DFT results

| Formula | Symmetry | Theory | Formation energy [eV/atom] |
|---|---|---|---|
| ZnMgPb3Te5 | R3m | PET-OMat-S (machine-learned potential) | -0.43 |